Simulation summary

| formula | case | method | remark | 0 K thermochemical threshold energy [eV] |
|---|---|---|---|---|
| gas-phase dissociative electron attachment e⁻ + In(hmds) → In⁻ + hmds | hmds: bis(trimethylsilyl)amido | PBE0-D3(BJ)//ωB97X-D3(BJ) | not checked against measurements; an atom's spin-orbit lowering may be too small | 3.02 |
| ionizing collision of an electron with a free TaCl5(PH3) molecule producing TaCl4(PH3) + Cl⁺ + 2e | - | B2GP-PLYP-D3(BJ)//ωB97X-D3(BJ) | not checked against measurements | 16.65 |
| reaction ZrO(OH)(g) + e⁻ → Zr(OH)⁺(g) + O(g) + 2e⁻ | - | r²SCAN-D4//ωB97X-D3(BJ) | not checked against measurements | 13.94 |
| gas-phase dissociative electron attachment e⁻ + iPrOH → CH3CHOH⁻ + CH3 | parent molecule: isopropanol | r²SCAN-D4//ωB97X-D3(BJ) | not checked against measurements | 3.76 |
| gas-phase ion-pair formation e⁻ + TeH(NHMe) → Te(NHMe)⁺ + H⁻ + e⁻ | - | CCSD(T)//ωB97X-D3(BJ) | not checked against measurements; a ground state's spin is unsure | 9.53 |
| gas-phase dissociative electron attachment e⁻ + GaMe2Cl → GaMeCl⁻ + CH3 | - | PBE0-D3(BJ)//ωB97X-D3(BJ) | not checked against measurements | 1.32 |
| the gas-phase dissociative electron attachment e⁻ + CH2Ph → C7H6 (SMILES [CH]c1ccccc1) + H⁻ | parent molecule: benzyl radical | PBE0-D3(BJ)//ωB97X-D3(BJ) | not checked against measurements; a ground state's spin is unsure | 4.01 |
| gas-phase dissociative attachment (e + Ru(C2H4)(CO)4 → C2H4 + Ru(CO)4⁻) | - | PBE0-D3(BJ)//ωB97X-D3(BJ) | not checked against measurements | -0.69 |
| the gas-phase dissociative ionization e⁻ + NbO(OMe) → NbO + OCH3⁺ (rearranged) + 2 e⁻ | - | B2GP-PLYP-D3(BJ)//ωB97X-D3(BJ) | not checked against measurements | 11.44 |
| gas-phase dissociative electron attachment e⁻ + MeOCH2CH2OMe → CH3OCH2CH2OCH2 + H⁻ | parent molecule: 1,2-dimethoxyethane | r²SCAN-D4//ωB97X-D3(BJ) | not checked against measurements | 3.19 |
| reaction ZrCl(NH2)2(g) + e⁻ → ZrCl(NH2)⁺(g) + NH2(g) + 2e⁻ | - | r²SCAN-D4//ωB97X-D3(BJ) | not checked against measurements | 10.94 |
| Br⁻ + IrClBr2⁺ ion-pair channel of gas-phase IrClBr3 under electron impact | - | ωB97M-V//ωB97X-D3(BJ) | not checked against measurements; a ground state's spin is unsure | 7.82 |
| gas-phase ion-pair formation e⁻ + EtSH → CH3CH2S⁺ (rearranged) + H⁻ + e⁻ | parent molecule: ethanethiol | CCSD(T)//ωB97X-D3(BJ) | not checked against measurements | 10.17 |
| dissociative electron capture by gaseous IrOCl2 to give IrOCl + Cl⁻ | - | CCSD(T)//ωB97X-D3(BJ) | not checked against measurements; some of this molecule's thresholds have a large triples correction; spin-contaminated | -0.76 |
| gas-phase ion-pair formation e⁻ + B(OMe) → B⁺ + OCH3⁻ + e⁻ | - | B2GP-PLYP-D3(BJ)//ωB97X-D3(BJ) | not checked against measurements | 13.18 |
| dissociative electron capture by gaseous CrOBr to give CrO + Br⁻ | - | ωB97M-V//ωB97X-D3(BJ) | not checked against measurements | 0.42 |